Simulation summary

## PbAl(OH)2F3 (P-1)
r2SCAN+rVV10 results
in-plane me*: 1.1 m₀
DOS effective mass md* of the conduction band: 1.0 m₀
electron effective density of states (Nc) at 300 K: 2.5e+19 cm^-3
energy difference between the first and second conduction bands: 0.71 eV
hole effective mass: 3.3 m₀
in-plane effective mass of holes: 8.2 m₀

## C14H12CuN8S2 (C2/c)
r2SCAN+rVV10 results
DOS effective mass md* of the conduction band: 18 m₀
electron effective density of states (Nc) at 300 K: 2e+21 cm^-3
E(next same-spin CB) − E(lowest CB): 1.98 eV
hole effective mass: 12 m₀
hole density-of-states effective mass: 8.7 m₀
300 K effective density of valence-band states NV: 6.4e+20 cm^-3

## InMgLi₂ (Fm3̄m)
r2SCAN meta-GGA results
number of 5s electrons per indium atom in filled states: 1.5
barycentre of the filled part of the In 5s band referenced to the Fermi energy: -5.51 eV
number of 5p electrons per indium atom in filled states: 3.4
barycentre of the filled part of the In 5p band referenced to the Fermi energy: -1.75 eV

## GdSbS (P4/nmm)
r2SCAN meta-GGA results
net spin moment: 0.00 μ_B/atom